crystal	system	method	remark	T_low of the atomic layer deposition window, scanned from 50 to 400 °C [°C]
thermal ALD of Ni2Si on Ni-terminated δ-Ni2Si(100) (axes b < a < c) from Ni(iPr-dad)2, then Si2Cl6, then H2	doses: 10 Pa for 2 s then 100 Pa for 10 s then 100 Pa for 10 s, with 5 s purges, iPr-dad: 1,4-diisopropyl-1,4-diazabutadiene	a mean-field microkinetic model on rev-vdW-DF2 (worse than guessing on published processes)	this model missed its lab check; growth from the precursor alone may be false; the model has no sink for the precursor's carbon, so any that stays limits growth; some by-products' volatility is assumed; rests on which adsorbates are assumed to crowd each other; the precursor may go on decomposing, so the real window may end far lower; the film may be impure	300
thermal ALD of Ru on Ru(0001) from Ru(EtCp)2, then O2, then CH3OH	doses: 10 Pa for 2 s then 100 Pa for 10 s then 100 Pa for 10 s, with 5 s purges	a mean-field microkinetic model on optB88-vdW//rev-vdW-DF2 (worse than guessing on published processes)	this model missed its lab check; the model has no sink for the precursor's carbon, so any that stays limits growth	200
thermal ALD of IrAl on Al/Ir-terminated IrAl(110) from Ir(CH2CHCH2)(CO)3, then AlI3, then H2	doses: 10 Pa for 2 s then 100 Pa for 10 s then 100 Pa for 10 s, with 5 s purges	a mean-field microkinetic model on rev-vdW-DF2 (worse than guessing on published processes)	this model missed its lab check; growth from the precursor alone may be false; the model has no sink for the precursor's carbon, so any that stays limits growth; the precursor may go on decomposing, so the real window may end far lower; the film may be impure; by-products leave only because the model's crowding weakens their binding	125
iridium thermal ALD on the Ir(111) surface by alternating Ir(acac)(CO)2 and N2O pulses	doses: 10 Pa for 2 s then 100 Pa for 10 s, with 5 s purges, acac: acetylacetonate	a mean-field microkinetic model on optB88-vdW//rev-vdW-DF2 (worse than guessing on published processes)	this model missed its lab check; the model has no sink for the precursor's carbon, so any that stays limits growth	250